First-principles data

DFT (r2SCAN) predicts that an In atom (neighbours O at 2.11, 2.19, 2.21 and 2.38 Å; H at 2.10 Å; nearest metal Ga at 3.03 Å; 1.94 Å from the defect) with the most spin in its sphere at an O vacancy holding one H (charge 0; as H on metal; the missing O was bonded to 2 In and 1 Ga; nearest metals In at 1.9 Å, Ga at 2.0 Å, In at 2.2 Å, Zn at 3.9 Å and Zn at 3.9 Å) in amorphous InGaZnO4 of low density (5.53 g/cm³) (remark: a learned potential made the glass; this form is never the stable one in HSE06) has a s-channel spin population in the atom's projector augmented-wave sphere of 0.080 electrons, an on-site p spin magnetisation within the PAW radius of 0.054 electrons and a d spin density integrated over the atom's PAW sphere of 0.008 electrons.